Calculated properties

Task: estimate the GLLB-SC result for Ba₂PbF₆ [Immm].
Answer: harmonic average of the effective mass of holes over crystal directions 3.027 mₑ

Task: estimate the PBEsol result for rhombohedral CaUO₄ (remark: doubtful).
Answer: harmonic average of the effective mass of holes over crystal directions 1.661 mₑ

Q: What does PBEsol+D3(BJ) give for ordered Mg₀.₅Hg₀.₂₅Zn₀.₂₅S [P3m1]?
A: The harmonic average of the effective mass of holes over crystal directions is 0.434 mₑ.

Q: What does rVV10 give for a sheet of InTe [R3̄m] (1 layer thick)?
A: The harmonic average of the effective mass of holes over crystal directions is 3.123 mₑ.

Q: What does GLLB-SC give for CdPSe₂S [C2/m] (remark: doubtful)?
A: The harmonic average of the effective mass of holes over crystal directions is 0.795 mₑ.

Task: estimate the r²SCAN result for ordered In₀.₄Al₀.₆Sb [Imm2].
Answer: harmonic average of the effective mass of holes over crystal directions 0.295 mₑ

Task: estimate the r2SCAN+D3(BJ) result for a sheet of InSbS [C2/m] (2 layers).
Answer: harmonic average of the effective mass of holes over crystal directions 1.020 mₑ

Q: What does mTASK give for RbNaCdSe2 [Cccm]?
A: The harmonic average of the effective mass of holes over crystal directions is 0.849 mₑ.